Task: estimate the rev-vdW-DF2 result for HCO on the (111) face of rhodium precovered by N,N′-dimethylacetamidinate at 2.5 per nm² (1.57 nm² cell, Me-amd: N,N'-dimethylacetamidinate).
Answer: q_ads (Bader) -0.48 e, adsorbate-induced work function change 0.05 eV and largest harmonic frequency of the adsorbed species 2797 cm⁻¹